At the transition-state theory on rev-vdW-DF2//r2SCAN+rVV10 level, the reaction Mo(CO)6 → Mo(CO)5* + CO* at a full inhibitor layer of trimethoxy(propyl)silane (bound by Si(nPr)(OMe)3 → SiC5H13O2* + CH3O*; 1.7 per nm²) on pristine TiN(100) (in-plane cell area 1.78 nm², pressure of the gas 10 Pa) (remark: not checked against measurements; an unconfirmed saddle; the product can fall back, so it assumes a further step that takes 1 s; with estimated vibrations) shows a common logarithm of the net per-site reaction rate in s⁻¹ at 150 °C, competition from other reactions ignored of -13.9, a common logarithm of the net per-site reaction rate in s⁻¹ at 250 °C, competition from other reactions ignored of -14.3 and a common logarithm of the net per-site reaction rate in s⁻¹ at 350 °C, competition from other reactions ignored of -14.5.
According to transition-state theory on optB88-vdW//r2SCAN+rVV10, the reaction Ru(chd)(CO)3 → Ru(CO)3* + chd* (Ru(chd)(CO)3 = tricarbonyl(1,3-cyclohexadiene)ruthenium) at a full inhibitor layer of pyridine (bound by pyridine → C5H4N* + ½ H2; 4.7 per nm²), less one molecule per cell, on clean (111) facet of Cu (in-plane cell area 1.48 nm², pressure of the gas 10 Pa) (remark: not checked against measurements; a by-product's leaving isn't counted; from a constrained structure, not a true saddle; the inhibitors move aside, over an unknown barrier; with estimated vibrations) has a common logarithm of the net per-site reaction rate in s⁻¹ at 150 °C, competition from other reactions ignored of -25.0, a common logarithm of the net per-site reaction rate in s⁻¹ at 250 °C, competition from other reactions ignored of -20.3 and a common logarithm of the net per-site reaction rate in s⁻¹ at 350 °C, competition from other reactions ignored of -17.0.
At the transition-state theory on r2SCAN+rVV10 level, the reaction C3H7O* → C3H6O + H* at a full inhibitor layer of isopropanol (bound by iPrOH → C3H7O* + ½ H2; 4.0 per nm²) on clean (110) facet of W (lateral cell area: 1.48 nm²) (remark: this method missed its lab check on layers' densities and losses; the loss may only thin the layer; with estimated vibrations) shows a common logarithm of the net per-site reaction rate in s⁻¹ at 150 °C, competition from other reactions ignored of -1.2, a common logarithm of the net per-site reaction rate in s⁻¹ at 250 °C, competition from other reactions ignored of 2.3, a common logarithm of the net per-site reaction rate in s⁻¹ at 350 °C, competition from other reactions ignored of 4.5 and a common logarithm of the net per-site reaction rate in s⁻¹ at 450 °C, competition from other reactions ignored of 6.2.
According to transition-state theory on r2SCAN+rVV10, the reaction Ru(tmm)(CO)3 → Ru(tmm)(CO)2* + CO (Ru(tmm)(CO)3 = tricarbonyl(trimethylenemethane)ruthenium) at a full inhibitor layer of (tert-butyl)(dimethylamino)dimethylsilane (bound by SiMe2(tBu)(NMe2) + H* → SiC6H15* + C2H7N; 0.7 per nm²) on methylated amorphous SiO2 with 2.8 × 10¹⁴ Si-CH3/cm² and 1.4 × 10¹⁴ OH/cm² (SiOCH model) (in-plane cell area 1.45 nm², pressure of the gas 10 Pa) (remark: not checked against measurements; a spectator ligand has slipped on or left its metal; from a constrained structure, not a true saddle; one patch of a glass that a learned potential made; the constraint may raise the top; the slab may have a lower form; the true top may be higher; with estimated vibrations) has a common logarithm of the net per-site reaction rate in s⁻¹ at 150 °C, competition from other reactions ignored of -23.1, a common logarithm of the net per-site reaction rate in s⁻¹ at 250 °C, competition from other reactions ignored of -18.8 and a common logarithm of the net per-site reaction rate in s⁻¹ at 350 °C, competition from other reactions ignored of -15.9.